1. IrCu2Al (P2/m): PBEsol polycrystalline Poisson's ratio ν (Hill average) 0.333, speed of sound (longitudinal, polycrystalline) 5.152 km/s, transverse sound velocity v<sub>t</sub> of the polycrystalline aggregate 2.578 km/s, Debye characteristic temperature from elastic data 369.1 K
2. B2 PdCu (Pm-3m): r2SCAN polycrystalline Poisson's ratio ν (Hill average) 0.364
3. CoMnCrSi (F-43m, #216): r2SCAN (remark: doubtful) polycrystalline Poisson's ratio ν (Hill average) 0.403, speed of sound (longitudinal, polycrystalline) 6.038 km/s, transverse sound velocity v<sub>t</sub> of the polycrystalline aggregate 2.433 km/s, Debye characteristic temperature from elastic data 354.9 K
4. RhNb<sub>3</sub> (Pm-3n, #223): PBEsol polycrystalline Poisson's ratio ν (Hill average) 0.316, speed of sound (longitudinal, polycrystalline) 6.002 km/s, transverse sound velocity v<sub>t</sub> of the polycrystalline aggregate 3.113 km/s, Debye characteristic temperature from elastic data 406.5 K
5. Li<sub>6</sub>PO<sub>5</sub>I (F-43m, #216): PBEsol polycrystalline Poisson's ratio ν (Hill average) 0.245, speed of sound (longitudinal, polycrystalline) 5.864 km/s, transverse sound velocity v<sub>t</sub> of the polycrystalline aggregate 3.405 km/s, Debye characteristic temperature from elastic data 500.5 K
6. Cu<sub>4</sub>PtTi (F-43m, #216): PBEsol polycrystalline Poisson's ratio ν (Hill average) 0.323, speed of sound (longitudinal, polycrystalline) 5.194 km/s, transverse sound velocity v<sub>t</sub> of the polycrystalline aggregate 2.659 km/s, Debye characteristic temperature from elastic data 382.2 K
7. antiperovskite SnCa<sub>3</sub>O: r2SCAN polycrystalline Poisson's ratio ν (Hill average) 0.169, speed of sound (longitudinal, polycrystalline) 5.856 km/s, transverse sound velocity v<sub>t</sub> of the polycrystalline aggregate 3.697 km/s, Debye characteristic temperature from elastic data 429.1 K
8. CuCa<sub>2</sub>Si (Amm2, #38): PBEsol polycrystalline Poisson's ratio ν (Hill average) 0.274, speed of sound (longitudinal, polycrystalline) 5.151 km/s, transverse sound velocity v<sub>t</sub> of the polycrystalline aggregate 2.874 km/s, Debye characteristic temperature from elastic data 332.8 K
9. GaRh<sub>2</sub>Ta (I4/mmm, #139): PBEsol polycrystalline Poisson's ratio ν (Hill average) 0.352, speed of sound (longitudinal, polycrystalline) 5.195 km/s, transverse sound velocity v<sub>t</sub> of the polycrystalline aggregate 2.483 km/s, Debye characteristic temperature from elastic data 341.2 K
10. Ti3In (Pm-3n): PBEsol polycrystalline Poisson's ratio ν (Hill average) 0.294, speed of sound (longitudinal, polycrystalline) 5.591 km/s, transverse sound velocity v<sub>t</sub> of the polycrystalline aggregate 3.021 km/s, Debye characteristic temperature from elastic data 387.6 K
11. ScTiCo4 (F-43m): PBEsol polycrystalline Poisson's ratio ν (Hill average) 0.295, speed of sound (longitudinal, polycrystalline) 6.699 km/s, transverse sound velocity v<sub>t</sub> of the polycrystalline aggregate 3.613 km/s, Debye characteristic temperature from elastic data 521.1 K
12. AlCaF<sub>6</sub> (Fm-3m, #225): PBEsol polycrystalline Poisson's ratio ν (Hill average) 0.350
13. MoAl2Cu (Pmmm): PBEsol polycrystalline Poisson's ratio ν (Hill average) 0.324, speed of sound (longitudinal, polycrystalline) 6.105 km/s, transverse sound velocity v<sub>t</sub> of the polycrystalline aggregate 3.114 km/s, Debye characteristic temperature from elastic data 431.4 K
14. RhIrMo<sub>2</sub> (Pmm2, #25): PBEsol polycrystalline Poisson's ratio ν (Hill average) 0.272, speed of sound (longitudinal, polycrystalline) 6.234 km/s, transverse sound velocity v<sub>t</sub> of the polycrystalline aggregate 3.489 km/s, Debye characteristic temperature from elastic data 475.3 K
15. PtZrBa<sub>2</sub>O<sub>6</sub> (Fm-3m, #225): r2SCAN polycrystalline Poisson's ratio ν (Hill average) 0.267, speed of sound (longitudinal, polycrystalline) 6.221 km/s, transverse sound velocity v<sub>t</sub> of the polycrystalline aggregate 3.510 km/s, Debye characteristic temperature from elastic data 483.6 K
16. A15 PtNb<sub>3</sub>: r2SCAN polycrystalline Poisson's ratio ν (Hill average) 0.317, speed of sound (longitudinal, polycrystalline) 5.451 km/s, transverse sound velocity v<sub>t</sub> of the polycrystalline aggregate 2.821 km/s, Debye characteristic temperature from elastic data 363.9 K